Calculated properties

Formula	Space group	System	Method	Remark	Result
TiNbIn2	P4/mmm, No. 123	-	r²SCAN	-	formation energy -0.17 eV per atom
MnNiZn	I4mm, No. 107	-	r²SCAN	-	mass density 7.81 g cm⁻³; signed distance to the hull of all other phases (positive above) 19 meV atom⁻¹; atomisation energy per atom 3.33 eV per atom; electronic DOS g(E_F) 0.46 per eV per atom
rhodium monoarsenide	Pnma, No. 62	-	r2SCAN+rVV10	-	magnetic moment 0.00 μB/atom
MgS	P63mc	-	the Bethe-Salpeter equation (on r2SCAN's bands)	-	BSE binding energy of the lowest singlet exciton 0.287 eV; energy of the first bright exciton relative to the lowest singlet exciton 0.000 meV; energy spacing from the lowest singlet exciton (S_1) to the first nondark one 0.000 meV; total oscillator strength density of the lowest-lying bright exciton 1.29 per nm³; f_osc (first bright exciton, optimal polarization) 3.9 per nm³; singlet–triplet energy gap ΔE_ST 28.8 meV
ZrCuP	Pnma	-	r²SCAN	-	magnetic moment 0.00 μB/atom
LiYSiSe4	Ama2, No. 40	-	r2SCAN+rVV10	-	magnetic moment 0.00 μB/atom
Ag3Mn2O5	P-1, No. 2	-	r2SCAN+U	-	mass density 7.31 g cm⁻³
calcium tetrafluoroberyllate	Cmcm, No. 63	-	DD-r2SCANH	-	E_g^dir − E_g (DD-r2SCANH) 0.26 eV
Cs2TlGdO4	R-3m, No. 166	-	r²SCAN	-	mass density 7.66 g cm⁻³; signed distance to the hull of all other phases (positive above) 33 meV atom⁻¹; atomisation energy per atom 4.28 eV per atom
La2MoH6	Fm-3m, No. 225	-	r2SCANh	-	calculated minimum direct band gap 1.38 eV; mass density 5.78 g cm⁻³
TmHCl2	P63/mmc	-	optB86b-vdW	4f moments left out	net sheet magnetisation of a free-standing layer 0 μB per nm²
LaGa2H	P3m1, No. 156	element: H	r²SCAN	-	average binding energy of the H atoms 0.34 eV per atom; H-induced volumetric strain with respect to the empty framework 0.1 %; decomposition energy after full hydrogen extraction (negative if stable) -73 meV atom⁻¹; unsigned volumetric swelling due to its hydrogen content 0.1 %; mean hydrogen binding energy 0.34 eV